{"formula": "Sr₃Si₂As₄", "sg": "#15", "case": "(001) surface plane, 9.3 Å film", "xc": "mBEEF", "VBM depth below vacuum [eV]": 4.42}
{"formula": "ordered ZnS₀.₂₅Se₀.₇₅", "sg": "#8", "case": "(010) surface plane, 5.9 Å film", "xc": "HSE06", "VBM depth below vacuum [eV]": 6.38}
{"formula": "LiTiTe₂", "sg": "#164", "case": "(101̄0) surface plane, 10.1 Å film", "xc": "HSE06", "VBM depth below vacuum [eV]": 5.36}
{"formula": "Sn₃S₄Se₂", "case": "2D slab", "xc": "PBEsol", "VBM depth below vacuum [eV]": 6.15}
{"formula": "ordered MgSe₀.₅Te₀.₅", "sg": "#166", "case": "(112̄0) surface plane, 10.0 Å film", "xc": "HISS", "VBM depth below vacuum [eV]": 5.34}
{"formula": "Pt₄S₂Se₃Te₃", "sg": "#8", "case": "2D slab, 1 layer", "xc": "HSE06+D3(BJ)", "remark": "doubtful: this k-mesh is coarse for a metal", "VBM depth below vacuum [eV]": 4.55}
{"formula": "Ca₂ZrO₄", "sg": "#55", "case": "(100) surface plane, 8.5 Å film", "xc": "r2SCAN+D3(BJ)-ATM", "VBM depth below vacuum [eV]": 5.86}
{"formula": "CoVS₃", "sg": "#11", "case": "(100) surface plane, 11.6 Å film", "xc": "GAM", "VBM depth below vacuum [eV]": 5.61}
{"formula": "PdTl2Cl6", "sg": "Fm-3m", "case": "(111) surface, 11.2 Å film", "xc": "HSE03", "VBM depth below vacuum [eV]": 7.72}
{"formula": "SrO₂", "case": "(100)-oriented film, about 10 Å thick", "xc": "optB86b-vdW", "VBM depth below vacuum [eV]": 4.19}
{"formula": "Ba2Bi2S5", "sg": "C2/m", "case": "(100) surface, 11.8 Å film", "xc": "HSE06", "VBM depth below vacuum [eV]": 4.05}
{"formula": "SrAu₂SiSe₄", "sg": "#23", "case": "(100) surface plane, 13.1 Å film", "xc": "PBEsol", "VBM depth below vacuum [eV]": 5.18}
{"formula": "PtSSe", "sg": "#166", "case": "2D slab, 4 layers", "xc": "r2SCAN+D3(BJ)", "VBM depth below vacuum [eV]": 5.78}
{"formula": "Mg₂C₃", "sg": "#12", "case": "(010) surface plane, 11.6 Å film", "xc": "HSE03", "VBM depth below vacuum [eV]": 4.48}
{"formula": "SnZnSe2", "sg": "P63mc", "case": "sheet, 1 layer", "xc": "rVV10", "remark": "doubtful", "VBM depth below vacuum [eV]": 6.27}
{"formula": "Cs₂PtF₆", "sg": "#225", "case": "(110) surface plane, 6.3 Å film", "xc": "r2SCAN", "VBM depth below vacuum [eV]": 6.90}